DFT results

Nb4VC2N3 (space group No. 187), vanadium-site Mn, 1 of 4 replaced by SevenNet-0 (machine-learned potential) => energy of substitution 1.21 eV
In2Ga3AsN4 (space group No. 1), Ga-site Sn (site 1 of 3), 1 of 9 replaced by PBEsol => energy of substitution 1.56 eV
In2Ga3AlSb6 (space group P3m1), S substituting for Sb (site 6 of 6), 1 in 18 by LDA (remark: doubtful: it includes the strain energy of another functional's geometry) => energy of substitution -0.26 eV
W2SeTe3 (space group P3m1), Bi substituting for Te (site 3 of 3), 1 in 12 by LDA (remark: doubtful: it includes the strain energy of another functional's geometry) => energy of substitution 1.45 eV
Hg3S2Te (space group No. 156), Hg-site In (next to 3 S and 1 Te), 1 of 12 replaced by r2SCAN => energy of substitution -0.73 eV
Si2GeSn (space group R3m), As substituting for Sn, 1 in 7 by PET-OMAD-S (machine-learned potential) => energy of substitution -0.05 eV
Cd2ZnSeTe2 (space group No. 156), Se-site S, 1 of 4 replaced by PET-OMat-S (machine-learned potential) => energy of substitution 0.04 eV
Y2PCl3 (space group No. 123), P-site Si, 1 of 4 replaced by PBE => energy of substitution 1.80 eV
Ge3N4 (space group No. 220), N-site S, 1 of 16 replaced by PBE+D3(BJ) (remark: doubtful: it includes the strain energy of another functional's geometry) => energy of substitution 2.27 eV
Ga5AlN6 (space group No. 156), Ga-site Pb (site 5 of 5), 1 of 20 replaced by PBEsol (remark: doubtful: it includes the strain energy of another functional's geometry) => energy of substitution 4.13 eV
D03 Cu3Al, Cu-site Co (next to 4 Al and 4 Cu), 1 of 24 replaced by PBE (remark: doubtful: it includes the strain energy of another functional's geometry) => energy of substitution -0.07 eV
HfSn3Se8 (space group No. 10), Se-site Te (site 3 of 4), 1 of 16 replaced by PBE (remark: doubtful: it includes the strain energy of another functional's geometry) => energy of substitution 0.42 eV